Calculated properties

Pt$_2$Pd$_2$GeSi$_3$ [Pm] (-1.6% (001) biaxial strain) was studied in DFT-PBEsol, where its calculated bandgap equals 0.00 eV.